r2SCAN meta-GGA predicts that a (1 0 0)-oriented surface of YMgAu2 (space group Fm-3m) (terminated by a half layer of Au over YMg) has a directionally averaged tensile surface stress of 0.3 N/m. r2SCAN meta-GGA predicts that a (1 1 0)-oriented surface of YAu (space group Cmcm) (terminated by Au over Y) has a directionally averaged tensile surface stress of 1.1 N/m. r2SCAN meta-GGA gives the (101) surface of L10 MnIr (space group P4/mmm) (ending in MnIr over MnIr) a directionally averaged tensile surface stress of 1.6 N/m. r2SCAN meta-GGA gives a (0001)-oriented surface of Sr3(AsO4)2 (space group R-3m) (terminated by Sr over 3 O) a directionally averaged tensile surface stress of 0.0 N/m. r2SCAN+rVV10 predicts that a (1 0 0)-oriented surface of C20H26CoF8N4O10 (space group P-1) (terminated by H over H (out of OH), C, CH, a half layer of H, N, C (out of CH2), N (out of CN), H, a half layer of C4H4, C (out of CN), 2 H (out of CH2), a half layer of H, H, 2 H, O (out of OH), 2 O and F) has a directionally averaged tensile surface stress of 0.0 N/m. r2SCAN meta-GGA predicts that a (1 0 0)-oriented surface of La3Au4Ge4 (space group Immm) (terminated by La3Au4Ge4 over La3Au4Ge4) has a directionally averaged tensile surface stress of 1.1 N/m. r2SCAN meta-GGA predicts that a (1 0 1)-oriented surface of stannite-type Cu2ZnSnS4 (terminated by a half layer of Zn over S) has a directionally averaged tensile surface stress of -0.4 N/m. r2SCAN meta-GGA predicts that a (1 0 0)-oriented surface of Na2Pd(NO3)4 (space group P2_1/c) (terminated by O over O and N) has a directionally averaged tensile surface stress of 0.2 N/m. r2SCAN+rVV10 predicts that a (1 1 6)-oriented surface of CuIn2PSe2 (space group I-4m2) (terminated by Se over CuIn2P) has a directionally averaged tensile surface stress of 0.3 N/m. r2SCAN+rVV10 gives a (01-15)-oriented surface of AgSn2TeS3 (space group R-3m) (terminated by a half layer of Sn over 2 S) a directionally averaged tensile surface stress of 0.1 N/m. r2SCAN meta-GGA predicts that a (0 0 1)-oriented surface of Cu2CoSnSe4 (space group I-42m) (terminated by a half layer of Cu over 2 Se) has a directionally averaged tensile surface stress of 0.0 N/m. r2SCAN meta-GGA gives a (1 0 0)-oriented surface of CePd2Ga2 (space group P4/nmm) (terminated by CePd2Ga2 over CePd2Ga2) a directionally averaged tensile surface stress of 0.5 N/m. r2SCAN meta-GGA predicts that a (1 0 0)-oriented surface of Tm2Mo2C3 (space group C2/m) (terminated by a half layer of C over Tm) has a directionally averaged tensile surface stress of 0.2 N/m. r2SCAN+rVV10 gives a (1 0 1)-oriented surface of Sc4SbTe3 (space group I4/mmm) (terminated by a half layer of ScTe over ScTe and ScSb) a directionally averaged tensile surface stress of 1.2 N/m. r2SCAN meta-GGA predicts that the (001) surface of Ag2RuF8 (space group C2/m) (ending in AgF2 over 2 F) has a directionally averaged tensile surface stress of 0.5 N/m. r2SCAN meta-GGA predicts that a (01-15)-oriented surface of Fe3Ga2 (space group R-3m) (terminated by Fe3Ga2 over Fe3Ga2) has a directionally averaged tensile surface stress of 2.4 N/m. r2SCAN meta-GGA predicts that the (100) surface of Hf2Ti2N3 (space group C2/m) (ending in half a plane of N over Hf) has a directionally averaged tensile surface stress of 0.1 N/m. r2SCAN+U predicts that a (0 1 1)-oriented surface of AgMgNiF6 (space group C2/c) (terminated by F over 2 F) has a directionally averaged tensile surface stress of 1.2 N/m. r2SCAN+rVV10 predicts that the (010) surface of P2S7 (space group P21/c) (ending in S over S, S, S and S) has a directionally averaged tensile surface stress of 0.0 N/m. r2SCAN meta-GGA predicts that a (1 0 3)-oriented surface of CaFe2Si2 (space group I4/mmm) (terminated by Fe over Si) has a directionally averaged tensile surface stress of -0.2 N/m. r2SCAN meta-GGA gives the (101) surface of CrO2 (space group Pnma) (ending in O over O and CrO) a directionally averaged tensile surface stress of 0.4 N/m. r2SCAN meta-GGA predicts that a (10-14)-oriented surface of AgInS2 (space group R-3m) (terminated by AgInS2 over AgInS2) has a directionally averaged tensile surface stress of 1.4 N/m. r2SCAN+rVV10 predicts that a (1 1 2)-oriented surface of Zn2TeSe (space group P-4m2) (terminated by Zn2TeSe over Zn2TeSe) has a directionally averaged tensile surface stress of 0.4 N/m. r2SCAN meta-GGA predicts that a (10-10)-oriented surface of DyCuPb (space group P6_3mc) (terminated by a half layer of Dy over CuPb) has a directionally averaged tensile surface stress of -0.2 N/m.